Simulation summary

DFT (LDA) run on Cd2MnSeTe2 (space group Imm2) (remark: doubtful: the gap is so narrow that the bands may be inverted) finished: conduction-band effective mass = 0.04 mₑ
mBJ run on SiGe5N8 (space group Pm), -0.75% uniaxial strain along [001] finished: conduction-band effective mass = 0.34 mₑ
WC run on orthorhombic ordered In0.2Ga0.8P (space group No. 44), +4.5% uniaxial strain along [100], other dimensions held finished: conduction-band effective mass = 0.06 mₑ
DFT-PBEsol run on monoclinic ordered Sn0.25Ge0.75O2 (space group No. 12), -0.5% uniaxial strain along [001] finished: conduction-band effective mass = 0.23 mₑ
PBEsol+D3 run on ZnSiN2 (space group R3m) (remark: doubtful) finished: conduction-band effective mass = 0.25 mₑ
PBE+D3(BJ) run on 3R-tungsten disulfide, +1% uniaxial strain along [0001] finished: conduction-band effective mass = 0.53 mₑ
DFT-PBEsol run on SnSi2C3 (space group I-4m2), +1.2% biaxial strain in the (001) plane finished: conduction-band effective mass = 0.29 mₑ
DFT-r2SCAN run on zinc blende cadmium sulfide finished: conduction-band effective mass = 0.15 mₑ; vs measured: CdS (P63mc): electron mass = 0.2 m_e (300 K)
DFT-PBE run on orthorhombic FeP2 (iron diphosphide) (space group No. 58), on the lattice of FeAs2 finished: conduction-band effective mass = 1.47 mₑ
DFT-r2SCAN run on anti-Ruddlesden-Popper Sr4Sb2O (space group No. 139) finished: conduction-band effective mass = 0.24 mₑ
DFT-PBE run on rhombohedral LaPb2TaO6 (space group No. 148) finished: conduction-band effective mass = 0.46 mₑ
revPBE+D3 run on monoclinic ordered Na0.25Rb0.75H (space group No. 5) finished: conduction-band effective mass = 0.53 mₑ
DFT-PBEsol run on rhombohedral molybdenum disulfide, +0.5% biaxial strain in the (0001) plane finished: conduction-band effective mass = 0.63 mₑ; vs measured: MoS2 (P63/mmc): electron mass = 0.85 m_e (approximate, electron-doped surface layer, density of order 1e13 cm-2, ARPES)
optB88-vdW run on hexagonal WMoS2Se2 (space group No. 187) finished: conduction-band effective mass = 0.45 mₑ
LAK run on tetragonal ordered Ga0.8Al0.2Sb (space group No. 82) (remark: doubtful) finished: conduction-band effective mass = 0.06 mₑ
DFT-PBEsol run on B1 lithium chloride, +2.4% biaxial strain in the (110) plane finished: conduction-band effective mass = 0.46 mₑ
DFT-r2SCAN run on orthorhombic FeAs2 (iron diarsenide) (space group No. 58) finished: conduction-band effective mass = 1.40 mₑ
optB86b-vdW run on tetragonal PbHfO2S (space group No. 123) finished: conduction-band effective mass = 0.18 mₑ
DFT-PBEsol run on Cd2Sb2O7 (space group Fd-3m) (remark: doubtful: the differences between the cells may be largely numerical noise or rounding) finished: conduction-band effective mass = 0.18 mₑ
DFT-PBEsol run on KCu2VSe4 (space group Ama2), -3% biaxial strain in the (100) plane (remark: doubtful) finished: conduction-band effective mass = 2.50 mₑ
LDA+U run on monoclinic Pb3ZrHf2O9 (space group No. 8) (remark: doubtful) finished: conduction-band effective mass = 0.35 mₑ
PBE+U run on CrOBr (chromium oxybromide), nanosheet, -3% biaxial strain in its plane finished: conduction-band effective mass = 1.08 mₑ
r2SCAN+D3(BJ) run on trigonal In3Ga5Se6S2 (space group No. 156), -1% biaxial strain in the (0001) plane finished: conduction-band effective mass = 0.16 mₑ
DFT-r2SCAN run on trigonal ZrSiC2 (space group No. 156) finished: conduction-band effective mass = 0.53 mₑ